DFT results

At the r2SCAN+rVV10 level, a Lu_Mn center in full-Heusler Co2MnGa (1 in 8) shows a density of states within about 0.4 eV of the Fermi level of 0.781 states/eV per atom, a spin polarisation near the Fermi level of 9.67 %, a net spin moment of the cell of 30.89 μB and a largest spin moment on one atom of 3.095 μB.

At the DFT (LDA) level, a Bi_S center (site 1 of 3) in orthorhombic CZGeS (1 in 16) (remark: doubtful: the moment doesn't fit the electron count, so bands are partly filled on this k-mesh) shows a net spin moment of the cell of 0.834 μB and a largest spin moment on one atom of 0.369 μB.

According to DFT (r2SCAN), a V_Te[0] center in Mg2TeO5 (C2/c) (48-atom cell) has a net spin moment of the cell of 6 μB and a largest spin moment on one atom of 1.163 μB.

According to DFT (r2SCAN), the (11-20) face of AgCuAl4 (P3m1) (4.2 Å film) (remark: doubtful: the cells may differ in a second way, such as a distortion that only some of them made, so their differences needn't come from the stated change) has a work function of 4.27 eV.

According to PBEsol+DMFT, TaVSi (P4/nmm) has a largest lasting moment of a d shell in the paramagnet of 0.108 μB, a largest instantaneous moment of a d shell of 1.796 μB and a mass enhancement of the quasiparticles of 1.125.

At the DFT (PBEsol) level, the (10-10) surface of Y2Co3Ge (P63/mmc) (4.5 Å film) (remark: doubtful) shows a spin polarisation near the Fermi level of -54.13 %.

At the hybrid DFT (HSE06) level, a Ti_i[0] center in Ti5Ge2Sb (I4/mcm) (32-atom cell, from the pure elements) (remark: doubtful: it includes the strain energy of another functional's geometry) shows a formation energy of 3.26 eV.

At the SevenNet-l3i5 (machine-learned potential) level, a neutral Rh vacancy (next to 2 Ni and 10 Rh) in Rh7Ni (Fm-3m) (32-atom cell, Ni-rich) shows a formation energy of 0.94 eV.

At the DFT (PBEsol) level, a Ta_Ti center (3-fold site) in WTiC2 (P31m) (1 in 9) shows a substitution energy of 0.02 eV.

According to DFT (r2SCAN), half-Heusler HoNiBi has a theoretical band gap of 0.00 eV.

According to HSE03, the (010) surface of CsVCl6 (C2/m) (13.8 Å film) has a theoretical smallest direct gap of 1.742 eV.

According to DFT (r2SCAN), HfPd4Zn5 (P4/mmm) has a lattice constant a of 3.096 Å, a lattice constant c of 15.30 Å, a density of 10.54 g/cm³, a mean distance to the nearest neighbour of 2.646 Å and a shortest distance between two atoms of 2.611 Å.

According to r2SCAN+D4, HgZnSe2 (Pna21) has a hole mass (harmonic mean over directions) of 0.157 m_e.

At the vdW-DF3-opt1 level, TiVW4N6 (Pm) shows a density of states within about 0.4 eV of the Fermi level of 0.432 states/eV per atom.

According to DFT (PBEsol), V2Fe3Si (P6_3/mmc) has a formation energy of -0.37 eV per atom.

At the r2SCAN+D3(BJ) level, the (0001) face of RhZn2Ga (P6_3/mmc) (4.0 Å film) (remark: doubtful) shows a density of states within about 0.2 eV of the Fermi level of 0.521 states/eV per atom.

According to DFT (r2SCAN), Te substituting for As (next to 3 Ga and 1 In) in InGa2PAs2 (Cm) (1 in 12) (remark: doubtful) has a lattice constant a of 13.51 Å, a lattice constant b of 4.097 Å and a lattice constant c of 5.778 Å.

According to DFT (r2SCAN), ordered Ba0.5Sr0.25Ca0.25 (F-43m) has a lattice constant a of 9.651 Å, a density of 2.973 g/cm³, a mean distance to the nearest neighbour of 4.179 Å and a shortest distance between two atoms of 4.179 Å.

At the DFT (PBEsol) level, BaIr2BAs (I4mm) shows a density of states within about 0.4 eV of the Fermi level of 0.325 states/eV per atom.

According to hybrid DFT (HSE06), a V_Au[0] center (site 1 of 4) in Pd3Au8 (C2/m) (33-atom cell, Au-rich) (remark: doubtful: it includes the strain energy of another functional's geometry) has a formation energy of 0.97 eV.

According to DFT (PBEsol), the (110) face of ScZrRh2 (Fm-3m) (6.8 Å film) has a theoretical band gap of 0.00 eV.

According to rev-vdW-DF2, a V_Se[0] center (site 1 of 2) in ordered W0.75Mo0.25Se0.5Te1.5 (P3m1) (36-atom cell, from the pure elements) has a formation energy of 3.76 eV.

At the DFT (LDA) level, the (11-20) face of Ag3Cu2Al3 (R3m) (5.7 Å film) shows a work function of 4.46 eV.

At the DFT (r2SCAN) level, a P_O center in cubic perovskite strontium ferrate(IV) (Pm-3m) (1 in 24) shows a density of states within about 0.4 eV of the Fermi level of 0.235 states/eV per atom and a largest spin moment on one atom of 3.856 μB.

At the r2SCAN+SOC level, the (101) surface of SrCu4Sn2 (I4/mcm) (14.0 Å film) (remark: doubtful: it includes the strain energy of another functional's geometry) shows a surface energy of 0.95 J/m².

According to PBEsol+SOC, a sheet of VSCl (C2/m) (1 layer) has an electron affinity of 5.03 eV.

At the HSEsol level, a neutral Si vacancy (site 3 of 5) in Si5C3 (P3m1) (32-atom cell) shows a density of states within about 0.4 eV of the Fermi level of 0.086 states/eV per atom.

At the DFT (r2SCAN) level, a P_As[0] center in Ga3PAsSb (P-4m2) (24-atom cell, from the pure elements) shows a formation energy of -0.04 eV.

According to hybrid DFT (HSE06), RbICl6 (C2/m) has a theoretical widest gap near the Fermi level of 2.406 eV and a theoretical gap between filled and empty levels of 2.406 eV.

At the DFT (PBEsol) level, CdMo11Ir4 (P1) (middle pair) shows a density of states within about 0.4 eV of the Fermi level of 0.950 states/eV per atom and an interaction energy of the pair (negative for attraction) of 0.010 eV.

According to MACE-MPA-0 (machine-learned potential), BaZnSe2 (P4_2/m) has a shear modulus (Hill average) of 11.32 GPa, a Young's modulus (Hill average) of 29.38 GPa, an elastic constant C11 of 38.01 GPa, an elastic constant C12 of 13.19 GPa, an elastic constant C13 of 18.69 GPa and an elastic constant C33 of 42.15 GPa.

At the hybrid DFT (HSE06) level, the (100) face of NbNiSi (P4/nmm) (8.8 Å film) shows a density of states within about 0.2 eV of the Fermi level of 0.628 states/eV per atom.